DFT results

ordered GaSe0.5S0.5 (space group P3m1), substitutional As on the Se site (As(Se)) (site 2 of 2), on 1 of 8 sublattice sites; SevenNet-0+D3(BJ) (machine-learned potential); substitution energy E_sub 1.2 eV
CdPbSe2 (space group R-3m); PBEsol; arithmetic mean of the Voigt and Reuss shear moduli 24.87 GPa; isotropic Young's modulus in the Voigt–Reuss–Hill (VRH) scheme 65.94 GPa; elastic constant C11 94.70 GPa; elastic constant C12 46.43 GPa; elastic constant C13 49.52 GPa; elastic constant C33 87.53 GPa
TlLaMg (space group P-62m); PBE; DOS within ~0.4 eV of EF 0.516 states/eV per atom; arithmetic mean of the Voigt and Reuss shear moduli 30.58 GPa; isotropic Young's modulus in the Voigt–Reuss–Hill (VRH) scheme 75.13 GPa; elastic constant C11 77.04 GPa; elastic constant C12 25.32 GPa; elastic constant C13 32.40 GPa
γ-triphosphorus pentanitride, (100) face, 3.9 Å thick film; LAK; conduction band minimum below the vacuum level 5.0 eV